Calculated properties

hexagonal CdS (P-6m2, No. 187) was studied in PBE+D3(BJ), where its total energy per atom referenced to the wurtzite (B4) structure equals 261.1 meV atom⁻¹. Within PET-OMat-S (machine-learned potential), rock-salt AlP (Fm-3m) is found to have a total energy per atom referenced to the wurtzite (B4) structure of 281.4 meV atom⁻¹. Within GGA-PBEsol, zinc-blende GaN is found to have a total energy per atom referenced to the wurtzite (B4) structure of 5.84 meV atom⁻¹. Within PBE+D3, AlN (Fm-3m) is found to have a total energy per atom referenced to the wurtzite (B4) structure of 131.4 meV atom⁻¹.